Simulation summary

SnGaSbO₆ [P3̄1c, trigonal] by r2SCAN meta-GGA → elastic constant (C11) 368 GPa, elastic constant (C12) 159 GPa, elastic constant (C13) 144 GPa, elastic constant (C33) 276 GPa, elastic constant (C44) 130 GPa, elastic constant (C15) 9.1 GPa